First-principles data

According to DFT-LDA, Mo2S3Se in P3m1, no. 156 has a volume of 17.5 A^3/atom.
According to PET-OMat-S (machine-learned potential), Al3AsSb2 in P3m1, no. 156 has a volume of 27.9 A^3/atom.
At the DFT (PBE) level, CoRuO3 in R3c, no. 161 (remark: not the ground state) shows a volume of 10.3 A^3/atom.
According to PET-OMat-S (machine-learned potential), MoWSi2C4 in P3m1, no. 156 (SL with (m, n) = (1, 1)) has a volume of 11.7 A^3/atom.